With PBEsol, we obtain for a two-dimensional crystal of VSeTe (remark: doubtful) a N(E) within ~0.2 eV of EF of 0.412 states/eV per atom and a spin polarization near the Fermi level of -12.02 %.

Calculations on Ru2PtNi [P2/m] (at 3 GPa) with optB88-vdW yield a N(E) within ~0.2 eV of EF of 1.551 states/eV per atom and a ⟨vF⟩ of 3.047 10⁵ m/s.

Calculations on Mo₂TiCN₂ [P3̄m1, #164] (on the lattice of TiNb2CN2) with WC yield a N(E) within ~0.2 eV of EF of 0.542 states/eV per atom.

Calculations on Ti [Im3̄m, #229] (at 2 GPa) with PBE yield a N(E) within ~0.2 eV of EF of 2.252 states/eV per atom, a ⟨vF⟩ of 3.000 10⁵ m/s and a ΔH relative to P6/mmm of 116.8 meV atom⁻¹.

Calculations on Ge₂Al₂Se₅ [P3̄m1, #164] with LDA (remark: doubtful) yield a N(E) within ~0.2 eV of EF of 0.046 states/eV per atom.

Calculations on SnZnTi₄C₂ [P6̄m2, #187] with LDA yield a N(E) within ~0.2 eV of EF of 0.481 states/eV per atom.

Calculations on Ni2CuSb [Fm-3m] with AM05 yield a N(E) within ~0.2 eV of EF of 0.489 states/eV per atom and a ⟨vF⟩ of 6.408 10⁵ m/s.

Calculations on rocksalt YAs with TPSS yield a N(E) within ~0.2 eV of EF of 0.107 states/eV per atom.

Calculations on Sn₂GaHgO₆ [R3, #146] (+1% biaxial strain in the (0001) plane) with PBEsol yield a N(E) within ~0.2 eV of EF of 0.112 states/eV per atom, an energy relative to the unstrained structure of 2.160 meV atom⁻¹ and an avg. in-plane stress (+ = tension) of 2.991 GPa.

With PBEsol, we obtain for Hg2PBr [P3m1] (on the lattice of Hg2AsBr) a N(E) within ~0.2 eV of EF of 0.301 states/eV per atom and a ⟨vF⟩ of 5.794 10⁵ m/s.

With r2SCAN, we obtain for Ir₃LaSi₂ [P6/mmm, #191] (-3% biaxial strain in the (0001) plane) (remark: doubtful) a N(E) within ~0.2 eV of EF of 0.336 states/eV per atom.

Calculations on ZnNiSc [Cmcm, #63] with r2SCAN+rVV10 yield a N(E) within ~0.2 eV of EF of 0.563 states/eV per atom.

With r2SCAN, we obtain for SiSb [P6/mmm, #191] a N(E) within ~0.2 eV of EF of 0.462 states/eV per atom and a ⟨vF⟩ of 14.05 10⁵ m/s.

Calculations on HgGeF6 [P4/mmm] with r2SCAN yield a N(E) within ~0.2 eV of EF of 0.104 states/eV per atom.

Calculations on GeWSe4 [P2/m] (on the lattice of SnWSe4) with rev-vdW-DF2 yield a N(E) within ~0.2 eV of EF of 0.416 states/eV per atom.

With PBEsol, we obtain for ZrHf₃C₄ [Cmmm, #65] (+3% uniaxial strain along [100], other dimensions held) a N(E) within ~0.2 eV of EF of 0.148 states/eV per atom and an applied uniaxial stress (σ > 0 for tension) of 13.64 GPa.

With PW91, we obtain for Pb₅C₄Ge [R3m, #160] (at 0.5 GPa) a N(E) within ~0.2 eV of EF of 0.195 states/eV per atom.

With revPBE, we obtain for Ir₃Fe [Pm3̄m, #221] (remark: not the ground state) a N(E) within ~0.2 eV of EF of 1.152 states/eV per atom, a spin polarization near the Fermi level of 33.70 %, a Voigt–Reuss–Hill shear modulus of 155.9 GPa, a Young's modulus E in the Hill approximation of 393.1 GPa, a single-crystal elastic constant C11 of 425.7 GPa and a single-crystal elastic constant C12 of 197.6 GPa.

With WC, we obtain for NiFe₂ [P3̄m1, #164] a N(E) within ~0.2 eV of EF of 1.028 states/eV per atom, a ⟨vF⟩ of 2.860 10⁵ m/s, a spin polarization near the Fermi level of -58.85 % and a max. atomic spin moment ms of 2.565 Bohr magnetons.

Calculations on In₄PSb₃ [P3m1, #156] (-1.6% biaxial strain in the (0001) plane) with vdW-DF2 yield a N(E) within ~0.2 eV of EF of 0.089 states/eV per atom, an energy relative to the unstrained structure of 4.264 meV atom⁻¹ and an avg. in-plane stress (+ = tension) of -1.145 GPa.

With WC, we obtain for OsK₂Br₆ [Fm3̄m, #225] a N(E) within ~0.2 eV of EF of 0.522 states/eV per atom, a spin polarization near the Fermi level of -95.73 % and a max. atomic spin moment ms of 1.184 Bohr magnetons.

With PBEsol, we obtain for Pt₃PdSi₄ [I4mm, #107] a N(E) within ~0.2 eV of EF of 0.158 states/eV per atom.

Calculations on TiFeCoNi [P4mm] with WC yield a N(E) within ~0.2 eV of EF of 0.897 states/eV per atom, a ⟨vF⟩ of 1.922 10⁵ m/s, a spin polarization near the Fermi level of -56.41 % and a max. atomic spin moment ms of 2.064 Bohr magnetons.

Calculations on TaTiO₄ [P4̄m2, #115] with RPBE yield a N(E) within ~0.2 eV of EF of 0.627 states/eV per atom, a spin polarization near the Fermi level of 87.46 % and a max. atomic spin moment ms of 0.570 Bohr magnetons.